Crystal & System & Functional & Remark & ³³S Fermi contact hyperfine coupling [MHz] & ³³S axial hyperfine coupling constant b (where A∥ = a + 2b) [MHz] \\
\hline
β-silicon nitride & S substitutional on N, charge -2, spin 1/2, on the N site with 3 Si at a mean 1.74 Å, about C1 symmetry, nucleus: S with 2 Si at 2.21 to 2.22 Å, part of the defect, 2.21 Å from the atom with the most spin & r²SCAN on HSE06 geometries & this charge is never the stable one; the isotropic part lacks core polarization & 8.85 & 13.5 \\